Simulation summary

Q: What does r²SCAN give for Li2BaBe4O6 (P4/ncc)?
A: The rms displacement at 298 K (Li, c) is 0.109 Å, the rms displacement at 298 K (Li, perpendicular to c) is 0.106 Å, the rms displacement at 298 K (Ba, c) is 0.081 Å, the rms displacement at 298 K (Ba, perpendicular to c) is 0.077 Å, the rms displacement at 298 K (Be, c) is 0.068 Å and the rms displacement at 298 K (Be, perpendicular to c) is 0.072 Å.

Task: estimate the r²SCAN result for Cr₃InS₈Zn₂ (R-3m).
Answer: rms displacement at 298 K (S, c) 0.081 Å and rms displacement at 298 K (S, perpendicular to c) 0.079 Å

Task: estimate the r2SCAN+U result for CrF₆MnNa (P321).
Answer: rms displacement at 298 K (Na, c) 0.112 Å, rms displacement at 298 K (Na, perpendicular to c) 0.119 Å, rms displacement at 298 K (Mn, c) 0.108 Å, rms displacement at 298 K (Mn, perpendicular to c) 0.096 Å, rms displacement at 298 K (Cr, c) 0.103 Å and rms displacement at 298 K (Cr, perpendicular to c) 0.089 Å

Task: estimate the r2SCAN+U result for NiO₄V (C2/m).
Answer: rms displacement at 298 K (O, a) 0.085 Å, rms displacement at 298 K (O, b) 0.085 Å and rms displacement at 298 K (O, c) 0.096 Å

Q: What does r²SCAN give for Cr₃InMg₂S₈ (R-3m)?
A: The rms displacement at 298 K (Mg, c) is 0.096 Å, the rms displacement at 298 K (Mg, perpendicular to c) is 0.093 Å, the rms displacement at 298 K (In, c) is 0.080 Å, the rms displacement at 298 K (In, perpendicular to c) is 0.100 Å, the rms displacement at 298 K (Cr, c) is 0.080 Å and the rms displacement at 298 K (Cr, perpendicular to c) is 0.078 Å.

Task: estimate the r²SCAN result for O₄SnTi (Cm).
Answer: rms displacement at 298 K (O, a) 0.072 Å, rms displacement at 298 K (O, b) 0.076 Å and rms displacement at 298 K (O, c) 0.076 Å

Task: estimate the r²SCAN result for CuPt2S4 (P2/m).
Answer: rms displacement at 298 K (Cu, a) 0.102 Å, rms displacement at 298 K (Cu, b) 0.093 Å, rms displacement at 298 K (Cu, c) 0.115 Å, rms displacement at 298 K (Pt, a) 0.065 Å, rms displacement at 298 K (Pt, b) 0.062 Å and rms displacement at 298 K (Pt, c) 0.066 Å

Task: estimate the r²SCAN result for GePtY (Pnma).
Answer: rms displacement at 298 K (Ge, a) 0.093 Å, rms displacement at 298 K (Ge, b) 0.069 Å and rms displacement at 298 K (Ge, c) 0.073 Å

Task: estimate the r²SCAN result for Ca₂MgS₃ (P-3m1).
Answer: rms displacement at 298 K (Ca, c) 0.089 Å, rms displacement at 298 K (Ca, perpendicular to c) 0.086 Å, rms displacement at 298 K (Mg, c) 0.100 Å, rms displacement at 298 K (Mg, perpendicular to c) 0.107 Å, rms displacement at 298 K (S, c) 0.084 Å and rms displacement at 298 K (S, perpendicular to c) 0.085 Å

Task: estimate the r2SCAN+rVV10 result for Bi₂Sr₂Te₅ (P-3m1).
Answer: rms displacement at 298 K (Sr, c) 0.112 Å, rms displacement at 298 K (Sr, perpendicular to c) 0.104 Å, rms displacement at 298 K (Bi, c) 0.128 Å, rms displacement at 298 K (Bi, perpendicular to c) 0.117 Å, rms displacement at 298 K (Te, c) 0.111 Å and rms displacement at 298 K (Te, perpendicular to c) 0.105 Å

Task: estimate the r2SCAN+rVV10 result for MoSSe₃W (P3m1).
Answer: rms displacement at 298 K (W, c) 0.064 Å, rms displacement at 298 K (W, perpendicular to c) 0.063 Å, rms displacement at 298 K (Mo, c) 0.065 Å, rms displacement at 298 K (Mo, perpendicular to c) 0.065 Å, rms displacement at 298 K (Se, c) 0.070 Å and rms displacement at 298 K (Se, perpendicular to c) 0.074 Å

Q: What does r²SCAN give for Mn2CoGa (Imm2)?
A: The rms displacement at 298 K (Mn, a) is 0.077 Å, the rms displacement at 298 K (Mn, b) is 0.070 Å, the rms displacement at 298 K (Mn, c) is 0.072 Å, the rms displacement at 298 K (Co, a) is 0.071 Å, the rms displacement at 298 K (Co, b) is 0.072 Å and the rms displacement at 298 K (Co, c) is 0.074 Å.